r²SCAN predicts that LiZnP3O9 (P212121) has a ⟨q_Bader⟩(Li) of 0.92 e, a ⟨q_Bader⟩(Zn) of 1.49 e, a ⟨q_Bader⟩(P) of 3.88 e and a ⟨q_Bader⟩(O) of -1.56 e.
r²SCAN predicts that Ca2YbRuO6 (P21/c) has a ⟨q_Bader⟩(Ca) of 1.60 e, a ⟨q_Bader⟩(Yb) of 2.11 e, a ⟨q_Bader⟩(Ru) of 2.15 e and a ⟨q_Bader⟩(O) of -1.24 e.